{"compound": "gas-phase dissociative ionization e⁻ + tBu → CMe2⁺ + CH3 + 2 e⁻", "system": "parent molecule: tert-butyl radical", "method": "PBE0-D3(BJ)//ωB97X-D3(BJ)", "remark": "not checked against measurements", "thermochemical threshold at 0 K [eV]": 11.50}
{"compound": "gas-phase dissociative electron attachment e⁻ + ZrF(NMe2)2 → Zr(NMe2)2⁻ + F", "method": "ωB97M-V//ωB97X-D3(BJ)", "remark": "not checked against measurements", "thermochemical threshold at 0 K [eV]": 6.56}
{"compound": "gas-phase ion-pair formation e⁻ + InMe2(Me-amd) → InMe2⁺ + Me-amd⁻ + e⁻", "system": "Me-amd: N,N'-dimethylacetamidinato", "method": "ωB97M-V//ωB97X-D3(BJ)", "remark": "not checked against measurements", "thermochemical threshold at 0 K [eV]": 7.78}
{"compound": "the gas-phase dissociative electron attachment e⁻ + NEt3 → CH3CHN(CH2CH3)2⁻ + H", "system": "parent molecule: triethylamine", "method": "B2GP-PLYP-D3(BJ)//ωB97X-D3(BJ)", "remark": "not checked against measurements", "thermochemical threshold at 0 K [eV]": 4.04}
{"compound": "gas-phase ion-pair process e⁻ + NbF4(NCO) → NbF4⁺ + NCO⁻ + e⁻", "method": "ωB97M-V//ωB97X-D3(BJ)", "remark": "not checked against measurements", "thermochemical threshold at 0 K [eV]": 8.50}
{"compound": "dissociative electron ionisation of isolated Te(SiH3)Cl (products: TeCl, SiH3⁺, 2 e⁻)", "method": "PBE0-D3(BJ)//ωB97X-D3(BJ)", "remark": "not checked against measurements", "thermochemical threshold at 0 K [eV]": 10.72}
{"compound": "gas-phase dissociative electron attachment e⁻ + W(vinyl)F5 → W(vinyl)F4 + F⁻", "method": "B2GP-PLYP-D3(BJ)//ωB97X-D3(BJ)", "remark": "not checked against measurements", "thermochemical threshold at 0 K [eV]": 0.82}
{"compound": "appearance of F⁺ from gaseous CoHF2 under electron impact (co-products: CoHF + 2 e⁻)", "method": "PBE0-D3(BJ)//ωB97X-D3(BJ)", "remark": "not checked against measurements", "thermochemical threshold at 0 K [eV]": 21.00}